[r²SCAN] Ti3AlC2 (P63/mmc) (remark: not checked against measurements): Ti s contribution to the projected density of states at the Fermi level = 1 %, Ti p contribution to the projected density of states at the Fermi level = 1 %, Ti d contribution to the projected density of states at the Fermi level = 82 %, Al s contribution to the projected density of states at the Fermi level = 2 %, Al p contribution to the projected density of states at the Fermi level = 9 %, Al d contribution to the projected density of states at the Fermi level = 1 %
[r²SCAN] delta-Al3Pd2 (remark: not checked against measurements): Al s contribution to the projected density of states at the Fermi level = 7 %, Al p contribution to the projected density of states at the Fermi level = 57 %, Al d contribution to the projected density of states at the Fermi level = 1 %, Pd s contribution to the projected density of states at the Fermi level = 2 %, Pd p contribution to the projected density of states at the Fermi level = 5 %, Pd d contribution to the projected density of states at the Fermi level = 27 %
[r²SCAN] CaNiN (P42/mmc) (remark: not checked against measurements): Ca s contribution to the projected density of states at the Fermi level = 3 %, Ca p contribution to the projected density of states at the Fermi level = 1 %, Ca d contribution to the projected density of states at the Fermi level = 6 %, Ni p contribution to the projected density of states at the Fermi level = 3 %, Ni d contribution to the projected density of states at the Fermi level = 55 %, N p contribution to the projected density of states at the Fermi level = 33 %
[r²SCAN] SnAgLi2 (F-43m) (remark: not checked against measurements): Li s contribution to the projected density of states at the Fermi level = 3 %, Li p contribution to the projected density of states at the Fermi level = 5 %, Ag s contribution to the projected density of states at the Fermi level = 3 %, Ag p contribution to the projected density of states at the Fermi level = 5 %, Ag d contribution to the projected density of states at the Fermi level = 8 %, Sn s contribution to the projected density of states at the Fermi level = 3 %
[r²SCAN] nickeline (NiAs) (P63/mmc) (remark: not checked against measurements; the lattice has imaginary phonons at 295 K in one or more functionals): Ni s contribution to the projected density of states at the Fermi level = 1 %, Ni p contribution to the projected density of states at the Fermi level = 2 %, Ni d contribution to the projected density of states at the Fermi level = 51 %, As s contribution to the projected density of states at the Fermi level = 8 %, As p contribution to the projected density of states at the Fermi level = 36 %
[r²SCAN] L12 Ir3Ti (Pm-3m) (remark: not checked against measurements): Ti s contribution to the projected density of states at the Fermi level = 4 %, Ti p contribution to the projected density of states at the Fermi level = 1 %, Ti d contribution to the projected density of states at the Fermi level = 13 %, Ir s contribution to the projected density of states at the Fermi level = 3 %, Ir p contribution to the projected density of states at the Fermi level = 5 %, Ir d contribution to the projected density of states at the Fermi level = 75 %
[r²SCAN] dihafnium silicide (I4/mcm) (remark: not checked against measurements): Hf s contribution to the projected density of states at the Fermi level = 3 %, Hf p contribution to the projected density of states at the Fermi level = 4 %, Hf d contribution to the projected density of states at the Fermi level = 83 %, Si s contribution to the projected density of states at the Fermi level = 1 %, Si p contribution to the projected density of states at the Fermi level = 7 %, Si d contribution to the projected density of states at the Fermi level = 1 %
[r²SCAN] Be2Nb3 (P4/mbm) (remark: not checked against measurements): Nb s contribution to the projected density of states at the Fermi level = 5 %, Nb p contribution to the projected density of states at the Fermi level = 6 %, Nb d contribution to the projected density of states at the Fermi level = 74 %, Be s contribution to the projected density of states at the Fermi level = 4 %, Be p contribution to the projected density of states at the Fermi level = 10 %
[r²SCAN] Ga2Au (Fm-3m) (remark: not checked against measurements): Au s contribution to the projected density of states at the Fermi level = 2 %, Au p contribution to the projected density of states at the Fermi level = 5 %, Au d contribution to the projected density of states at the Fermi level = 10 %, Ga s contribution to the projected density of states at the Fermi level = 18 %, Ga p contribution to the projected density of states at the Fermi level = 64 %, Ga d contribution to the projected density of states at the Fermi level = 1 %
[r²SCAN] ReAl6 (Cmcm) (remark: not checked against measurements): Al s contribution to the projected density of states at the Fermi level = 14 %, Al p contribution to the projected density of states at the Fermi level = 55 %, Al d contribution to the projected density of states at the Fermi level = 4 %, Re s contribution to the projected density of states at the Fermi level = 1 %, Re p contribution to the projected density of states at the Fermi level = 1 %, Re d contribution to the projected density of states at the Fermi level = 25 %
[r²SCAN] full-Heusler Ga2RhLi (remark: not checked against measurements): Li s contribution to the projected density of states at the Fermi level = 1 %, Li p contribution to the projected density of states at the Fermi level = 1 %, Rh s contribution to the projected density of states at the Fermi level = 2 %, Rh p contribution to the projected density of states at the Fermi level = 2 %, Rh d contribution to the projected density of states at the Fermi level = 38 %, Ga s contribution to the projected density of states at the Fermi level = 7 %
[r²SCAN] Co2YB2 (I4/mmm) (remark: not checked against measurements): B s contribution to the projected density of states at the Fermi level = 3 %, B p contribution to the projected density of states at the Fermi level = 21 %